First-principles data

Q: What does r²SCAN give for Cd on Ga's site next to interstitial H in wurtzite GaN [P63mc] (charge 0)?
A: The q$_{Bader}$(N) for one atom 0.7 Å from the defect center is -1.55 e, the q$_{Bader}$(Ga) averaged over 3 atoms 2.2 Å from the defect center is 1.61 e, the q$_{Bader}$(N) averaged over 4 atoms 3.1 Å from the defect center is -1.59 e, the q$_{Bader}$(N) averaged over 4 atoms 3.4 Å from the defect center is -1.62 e and the q$_{Bader}$(Ga) averaged over 3 atoms 4.0 Å from the defect center is 1.61 e.

Q: What does r2SCAN+rVV10 give for a Cl atom (in Cl4Ta; bonded to Ta, and to Zr of the surface; accepting an H bond from O; Cl-Ta 2.47 Å, Cl-surface Zr 2.68 Å) of the adsorbed product of the step O-H* + TaCl5 → O-TaCl4* + HCl on hydroxylated monoclinic ZrO$_2$ ($\bar{1}$11) facet with 4.5 μ-OH groups per nm² (coverage 0.75 per nm²) (remark: the product may have lower forms)?
A: The H-bond distance as acceptor, measured to the H on the donor O is 2.58 Å and the height relative to the topmost heavy atom of the surface before adsorption is 1.0 Å.

Task: estimate the PBEsol on HSE06 geometries result for the Zr$_{Hf}$-V$_{O}$ associate in o-HfO$_2$ [Pca2$_1$] (charge +1, spin 1/2, on the O site with 3 Hf at a mean 2.10 Å, about C1 symmetry, nucleus: Zr with 6 O at 2.11 to 2.21 Å, part of the defect and with the most spin) (remark: the electron may be partly the host's own; the isotropic part lacks core polarization).
Answer: Zr-91 spin-dipolar hyperfine constant A$_{dip}$ (A∥ = A$_{iso}$ + 2A_dip) -15.0 MHz

Q: What does r2SCAN+rVV10 give for Ni$_{i}$ in ZB AsIn?
A: The shortest Ni–As separation, defect charge +1 is 2.37 Å.

Task: estimate the rev-vdW-DF2 result for the reaction Rh(cyclo[CCHCHCHCH])(C2H4)2* → Rh(C2H4)2* + cyclo[CCHCHCHCH]* on Rh(100) (remark: this method puts whole depositions too far uphill; an adsorbate's ring lies on the surface, and has nearly left its metal).
Answer: reaction energy with each species adsorbed separately 0.21 eV

Q: What does LDA give for perovskite BaZrO$_3$ with 1 Bi and 1 Na both substituting for Ba per 8 formula units (lowest arrangement found, stress-free, space group Pm, pseudocubic axes a ≤ b ≤ c, single domain at 0 K and fixed strain) (remark: the same calculation in r2SCAN+rVV10 missed its lab check; the cell is polar, so this may be a frozen ferroelectric's response)?
A: The isotropic average of the static dielectric tensor is 44.6, the zero-frequency relative permittivity along a is 40.5, the static permittivity ε$_b$ is 47.9 and the static ε$_r$ along c is 45.3.

Task: estimate the r2SCAN-D4//ωB97X-D3(BJ) result for the gas-phase dissociative ionization e⁻ + SiMe3(hfac) → SiMe2(hfac)⁺ + CH3 + 2 e⁻ (hfac: hexafluoroacetylacetonato) (remark: not checked against measurements).
Answer: thermochemical reaction threshold ΔE(0 K) 8.32 eV

Task: estimate the PBEsol result for the band of the C-C stretch of CH3 bonded to C (one mode per cell) at the reacting site after the step O-H* + ZnEt2 → O-ZnEt* + C2H6 on amorphous InGaZnO4 with 6.9 OH per nm² (1.2 nm² cell) (remark: not checked against measurements; one small patch, and a learned potential made the glass; the product may have lower forms).
Answer: infrared intensity per cell for polarization perpendicular to the surface 0.0 km/mol

Task: estimate the binary-encounter-Bethe (BEB) theory on G0W0 levels//ωB97X-D3(BJ) result for gaseous GeCl4(py) (name: tetrachloro(pyridine)germanium) (remark: not checked against measurements).
Answer: electron-impact TICS at 12 eV 0.754 Å², electron-impact TICS at 15 eV 4.45 Å², electron-impact TICS at 20 eV 11.4 Å², electron-impact TICS at 30 eV 21.0 Å², electron-impact TICS at 50 eV 28.7 Å² and electron-impact TICS at 70 eV 30.0 Å²

Task: estimate the G0W0@ωB97X-D3(BJ)//ωB97X-D3(BJ) result for gaseous HfCl4(py) (name: tetrachloro(pyridine)hafnium) (remark: not checked against measurements).
Answer: ionisation energy of occupied level 13, counted from the highest, degenerate levels grouped 14.1 eV, ionisation energy of occupied level 14, counted from the highest, degenerate levels grouped 15.0 eV, ionisation energy of occupied level 15, counted from the highest, degenerate levels grouped 15.6 eV, ionisation energy of occupied level 16, counted from the highest, degenerate levels grouped 16.0 eV, ionisation energy of occupied level 17, counted from the highest, degenerate levels grouped 17.2 eV and ionisation energy of occupied level 18, counted from the highest, degenerate levels grouped 17.3 eV

Task: estimate the r2SCAN on r2SCAN+rVV10 geometries result for a surface Ga atom (bonded to 3 As, and to F of the adsorbate; 0.3 Å below the adsorbate-free surface's top heavy atom) beside the adsorbed product of the step WF6 → WF5* + F* on pristine GaAs(110) (coverage 0.74 per nm²) (remark: the product may have lower forms).
Answer: ground-state QTAIM charge of Ga 1.07 e

Q: What does PBEsol give for As$_{In}$ in zinc-blende InP [F$\bar{4}$3m] (charge +1, 1 unpaired electron) (remark: from a small supercell, whose images affect the defect strongly)?
A: The smallest eigenvalue of the on-site force-constant matrix of As is 8.3 eV/Å², the middle eigenvalue of the on-site force-constant matrix of As is 8.3 eV/Å² and the on-site IFC of As (stiffest axis) is 8.8 eV/Å².